Simulation summary

formula, symmetry, case, functional, remark, isotropic ⁶⁹Ga hyperfine coupling a [MHz], axial ⁶⁹Ga hyperfine coupling b (A∥ = a + 2b) [MHz]
GaN, -, "complex formed by substitutional aluminum on the gallium site and the nitrogen self-interstitial (Al_Ga–N_i), charge +1, spin 1, about Cs symmetry, nucleus: Ga with 4 N at 1.90 to 1.98 Å, 2.68 Å from the atom with the most spin", r2SCAN on HSE06 geometries, the isotropic part lacks core polarization; in a test radical the isotropic part was over 25% off the all-electron value, 54.6, 11.2
β-Ga2O3, C2/m, "complex formed by the oxygen self-interstitial and the oxygen self-interstitial (O_i–O_i), charge -1, spin 1/2, about Ci symmetry, nucleus: Ga with 6 O at 1.92 to 2.08 Å, 4.4 Å from the atom with the most spin, mean of 2 alike", PBEsol on HSE06 geometries, this charge is never the stable one; the isotropic part lacks core polarization, 13.3, 1.42